Nb$_{4}$CrSi$_{3}$ (I4/mcm)
functional: r²SCAN, for the best-conducting or the mean polarisation
remark: above a zero of ε1 at 0.31 eV that is too damped to count
first plasmon energy E$_{p}$ (best-conducting or mean polarisation): 20.23 eV

Sc$_{2}$ZnN (P6$_{3}$/mmc), wavelength: 633, thickness: 10
functional: PBEsol, for the best-conducting or the mean polarisation
first plasmon energy E$_{p}$ (best-conducting or mean polarisation): 2.01 eV

Ho$_{3}$Pd$_{2}$Ga$_{9}$ (Immm)
functional: r²SCAN, for the best-conducting or the mean polarisation
remark: above a zero of ε1 at 0.96 eV that is too damped to count
first plasmon energy E$_{p}$ (best-conducting or mean polarisation): 14.62 eV

Ti2CS (P63/mmc)
functional: r²SCAN, for the best-conducting or the mean polarisation
remark: above a zero of ε1 at 2.41 eV that is too damped to count
first plasmon energy E$_{p}$ (best-conducting or mean polarisation): 9.47 eV

Ga2Cu2Er (I4/mmm)
functional: r²SCAN, for the best-conducting or the mean polarisation
remark: above a zero of ε1 at 2.66 eV that is too damped to count
first plasmon energy E$_{p}$ (best-conducting or mean polarisation): 14.50 eV

Sc$_{4}$TeS$_{2}$ (R-3m)
functional: r²SCAN+rVV10, for the best-conducting or the mean polarisation
remark: above a zero of ε1 at 0.39 eV that is too damped to count
first plasmon energy E$_{p}$ (best-conducting or mean polarisation): 17.78 eV

trigonal Cr$_{5}$S$_{6}$
functional: r²SCAN, for the best-conducting or the mean polarisation
remark: above a zero of ε1 at 1.35 eV that is too damped to count
first plasmon energy E$_{p}$ (best-conducting or mean polarisation): 21.61 eV

Ho5S7 (C2/m), wavelength: 633, thickness: 10
functional: PBEsol, for the best-conducting or the mean polarisation
first plasmon energy E$_{p}$ (best-conducting or mean polarisation): 1.14 eV

Hf$_{4}$SiN$_{3}$ (P6$_{3}$/mmc), wavelength: 532, thickness: 10
functional: PBEsol, for the best-conducting or the mean polarisation
remark: above a zero of ε1 at 4.02 eV that is too damped to count
first plasmon energy E$_{p}$ (best-conducting or mean polarisation): 18.84 eV

Mg3Ag6Zn (P21/m)
functional: r²SCAN, for the best-conducting or the mean polarisation
first plasmon energy E$_{p}$ (best-conducting or mean polarisation): 7.73 eV

Sc$_{2}$Pt$_{4}$GaGe (P4/mmm)
functional: r²SCAN, for the best-conducting or the mean polarisation
remark: above a zero of ε1 at 0.39 eV that is too damped to count
first plasmon energy E$_{p}$ (best-conducting or mean polarisation): 13.41 eV

BiFeO (P2/c)
functional: r²SCAN+rVV10, for the best-conducting or the mean polarisation
remark: above a zero of ε1 at 5.08 eV that is too damped to count
first plasmon energy E$_{p}$ (best-conducting or mean polarisation): 11.20 eV

Ti$_{5}$Mo$_{3}$ (Pmm2)
functional: r²SCAN, for the best-conducting or the mean polarisation
remark: above a zero of ε1 at 2.90 eV that is too damped to count
first plasmon energy E$_{p}$ (best-conducting or mean polarisation): 11.22 eV

YHf2N3 (P-3m1)
functional: r²SCAN, for the best-conducting or the mean polarisation
first plasmon energy E$_{p}$ (best-conducting or mean polarisation): 2.85 eV

Ho$_{4}$GeSi$_{3}$ (Pmm2)
functional: r²SCAN, for the best-conducting or the mean polarisation
remark: above a zero of ε1 at 1.54 eV that is too damped to count
first plasmon energy E$_{p}$ (best-conducting or mean polarisation): 15.27 eV

Ba$_{4}$Zn$_{3}$Ga$_{5}$ (P-6m2)
functional: r²SCAN, for the best-conducting or the mean polarisation
remark: above a zero of ε1 at 2.41 eV that is too damped to count
first plasmon energy E$_{p}$ (best-conducting or mean polarisation): 9.88 eV

Zr2Se3 (R-3)
functional: r²SCAN, for the best-conducting or the mean polarisation
remark: above a zero of ε1 at 1.46 eV that is too damped to count
first plasmon energy E$_{p}$ (best-conducting or mean polarisation): 18.83 eV

Nd$_{3}$ZnO (Cmcm)
functional: r²SCAN, for the best-conducting or the mean polarisation
remark: above a zero of ε1 at 0.66 eV that is too damped to count
first plasmon energy E$_{p}$ (best-conducting or mean polarisation): 12.34 eV

1T-TiSe2 (P-3m1)
functional: r²SCAN+D4, for the best-conducting or the mean polarisation
remark: above a zero of ε1 at 0.35 eV that is too damped to count
first plasmon energy E$_{p}$ (best-conducting or mean polarisation): 6.97 eV

Ta3WTe2S6 (Imm2)
functional: r²SCAN, for the best-conducting or the mean polarisation
remark: above a zero of ε1 at 0.95 eV that is too damped to count
first plasmon energy E$_{p}$ (best-conducting or mean polarisation): 21.15 eV

CaUPt$_{2}$Ge$_{2}$ (Pmn2$_{1}$), wavelength: 633, thickness: 10
functional: r²SCAN, for the best-conducting or the mean polarisation
remark: above a zero of ε1 at 0.74 eV that is too damped to count
first plasmon energy E$_{p}$ (best-conducting or mean polarisation): 15.93 eV

Y$_{4}$InTe$_{3}$ (Cmmm)
functional: r²SCAN, for the best-conducting or the mean polarisation
remark: above a zero of ε1 at 0.87 eV that is too damped to count
first plasmon energy E$_{p}$ (best-conducting or mean polarisation): 15.11 eV

Sr$_{3}$Pt$_{2}$Sn$_{2}$ (Pbcm)
functional: r²SCAN, for the best-conducting or the mean polarisation
remark: above a zero of ε1 at 3.07 eV that is too damped to count
first plasmon energy E$_{p}$ (best-conducting or mean polarisation): 11.49 eV

PaSc (P-6m2)
functional: r²SCAN+rVV10, for the best-conducting or the mean polarisation
first plasmon energy E$_{p}$ (best-conducting or mean polarisation): 13.73 eV

Fe$_{4}$Zn$_{5}$ (I4/mmm)
functional: r²SCAN, for the best-conducting or the mean polarisation
first plasmon energy E$_{p}$ (best-conducting or mean polarisation): 14.27 eV

Sc$_{2}$O (R-3m)
functional: r²SCAN+rVV10, for the best-conducting or the mean polarisation
remark: above a zero of ε1 at 1.98 eV that is too damped to count
first plasmon energy E$_{p}$ (best-conducting or mean polarisation): 6.13 eV

La$_{4}$Zn$_{2}$O (I4/mmm)
functional: r²SCAN, for the best-conducting or the mean polarisation
remark: above a zero of ε1 at 0.39 eV that is too damped to count
first plasmon energy E$_{p}$ (best-conducting or mean polarisation): 11.59 eV

TiMo$_{5}$ (C2/m)
functional: r²SCAN+D4, for the best-conducting or the mean polarisation
remark: above a zero of ε1 at 2.05 eV that is too damped to count
first plasmon energy E$_{p}$ (best-conducting or mean polarisation): 11.20 eV

Hf$_{5}$Ge$_{3}$ (P6$_{3}$/mcm)
functional: r²SCAN, for the best-conducting or the mean polarisation
remark: above a zero of ε1 at 1.24 eV that is too damped to count
first plasmon energy E$_{p}$ (best-conducting or mean polarisation): 18.84 eV

V$_{13}$Re$_{2}$ (P-1)
functional: r²SCAN, for the best-conducting or the mean polarisation
remark: above a zero of ε1 at 1.48 eV that is too damped to count
first plasmon energy E$_{p}$ (best-conducting or mean polarisation): 10.68 eV

LaPd$_{3}$Se$_{4}$ (Pm-3n)
functional: r²SCAN+rVV10, for the best-conducting or the mean polarisation
remark: above a zero of ε1 at 0.82 eV that is too damped to count
first plasmon energy E$_{p}$ (best-conducting or mean polarisation): 15.95 eV

rock-salt YTe (Fm-3m)
functional: r²SCAN, for the best-conducting or the mean polarisation
remark: above a zero of ε1 at 2.34 eV that is too damped to count
first plasmon energy E$_{p}$ (best-conducting or mean polarisation): 16.00 eV